Computed values

Y2NCl3 in Pbcn, neutral N monovacancy (V_N), 24-atom cell | r²SCAN | total magnetic moment per cell 1 Bohr magnetons | maximum local spin moment 0.103 Bohr magnetons
Sc3CrS6 in R-3, Br substituting for S, 16.7% Br | LDA | total magnetic moment per cell 4 Bohr magnetons | maximum local spin moment 3.824 Bohr magnetons
SiO2 in I-42d, Sb replacing Si (Sb_Si), 1 in 16 | rev-vdW-DF2 | total magnetic moment per cell 1 Bohr magnetons | maximum local spin moment 0.215 Bohr magnetons
ZnCdGeO4 in Cmcm, Cu replacing Cd (Cu_Cd), 1 in 4 | r²SCAN | total magnetic moment per cell 1 Bohr magnetons | maximum local spin moment 0.709 Bohr magnetons
InSmBa3S6 in R-3c, Hg replacing In (Hg_In), 1 in 4 | r²SCAN (remark: doubtful: the cell isn't fully relaxed) | total magnetic moment per cell 19 Bohr magnetons | maximum local spin moment 5.207 Bohr magnetons
SnI2O6F2 in P21, neutral I monovacancy (V_I) (site 2 of 2), 44-atom cell | rVV10 | total magnetic moment per cell 1 Bohr magnetons | maximum local spin moment 0.308 Bohr magnetons
InGd3O6 in R-3, Sn replacing In (Sn_In) (site 2 of 2), 1 in 4 | PBEsol | total magnetic moment per cell 83.07 Bohr magnetons | maximum local spin moment 6.840 Bohr magnetons
TaBiO4 in Pnc2, Sn replacing Bi (Sn_Bi), 1 in 4 | r²SCAN | total magnetic moment per cell 1 Bohr magnetons | maximum local spin moment 0.209 Bohr magnetons
Sn2F3Cl in P213, neutral Cl vacancy, 24-atom cell | r²SCAN | total magnetic moment per cell 1 Bohr magnetons | maximum local spin moment 0.027 Bohr magnetons
Li2SiTeO6 in R3, neutral Si vacancy, 70-atom cell | PBEsol (remark: doubtful: the cell isn't fully relaxed) | total magnetic moment per cell 4 Bohr magnetons | maximum local spin moment 0.518 Bohr magnetons
ordered ZrSnS1.5Se2.5 in P3m1, As replacing Se (As_Se) (site 2 of 5), 1 in 20 | rVV10 (remark: doubtful: the moment doesn't fit the electron count, so bands are partly filled on this k-mesh) | total magnetic moment per cell 0.555 Bohr magnetons | maximum local spin moment 0.108 Bohr magnetons
Ag3AsS4 in I-42m, Bi replacing S (Bi_S), 1 in 32 | r2SCAN+D3(BJ) | total magnetic moment per cell 1 Bohr magnetons | maximum local spin moment 0.255 Bohr magnetons
scheelite-type HfGeO4, Ir replacing Ge (Ir_Ge), 25% Ir | optB88-vdW | total magnetic moment per cell 1 Bohr magnetons | maximum local spin moment 0.608 Bohr magnetons
wurtzite-stannite HgCu2SiS4, Mn replacing Si (Mn_Si), 1 in 4 | PBEsol | total magnetic moment per cell 3 Bohr magnetons | maximum local spin moment 2.837 Bohr magnetons
Cd2YSbO6 in R3, Sn replacing Sb (Sn_Sb), 1 in 4 | r2SCAN+D3(BJ)-ATM | total magnetic moment per cell 0.989 Bohr magnetons | maximum local spin moment 0.121 Bohr magnetons
gamma-MoCuO4 in P-1, Fe replacing Cu (Fe_Cu) (site 1 of 3), 1 in 6 | PBEsol | total magnetic moment per cell 7 Bohr magnetons | maximum local spin moment 3.682 Bohr magnetons
CrBaS3 in P63/mmc, Yb replacing Ba (Yb_Ba), 16.7% Yb | HSE06 (remark: 4f moments left out) | total magnetic moment per cell 13.24 Bohr magnetons | maximum local spin moment 2.542 Bohr magnetons
Mn3Rb2O4 in P-1, Zn replacing Mn (Zn_Mn) (site 2 of 2), 1 in 12 | r²SCAN (remark: not the ground state) | total magnetic moment per cell 55 Bohr magnetons | maximum local spin moment 4.175 Bohr magnetons
Zn2BeMgTe4 in P3m1, Ga replacing Zn (Ga_Zn) (site 1 of 2), 1 in 8 | PBEsol (remark: doubtful: the moment doesn't fit the electron count, so bands are partly filled on this k-mesh) | total magnetic moment per cell 0.547 Bohr magnetons | maximum local spin moment 0.115 Bohr magnetons
FeAcNaH6 in P3m1, neutral H interstitial (H_i), 27-atom cell | rSCAN | total magnetic moment per cell 1 Bohr magnetons | maximum local spin moment 0.428 Bohr magnetons
MgK2C2O6 in R-3m, Ag replacing Mg (Ag_Mg), 1 in 4 | rev-vdW-DF2 (remark: doubtful: the moment doesn't fit the electron count, so bands are partly filled on this k-mesh) | total magnetic moment per cell 0.718 Bohr magnetons | maximum local spin moment 0.288 Bohr magnetons
α-WO3 in P4/nmm, Ir replacing W (Ir_W), 1 in 8 | LAK | total magnetic moment per cell 3 Bohr magnetons | maximum local spin moment 1.366 Bohr magnetons
CuMnBr6 in C2/m, Bi substituting for Cu, 1 in 4 | HSE06 | total magnetic moment per cell 16 Bohr magnetons | maximum local spin moment 3.832 Bohr magnetons
ordered BaSe0.25Te0.75 in Cmmm, Sb replacing Se (Sb_Se), 1 in 4 | PBEsol+SOC (remark: doubtful: the moment doesn't fit the electron count, so bands are partly filled on this k-mesh) | total magnetic moment per cell 0.780 Bohr magnetons | maximum local spin moment 0.174 Bohr magnetons | max. abs. orbital moment on a single atom 0.082 Bohr magnetons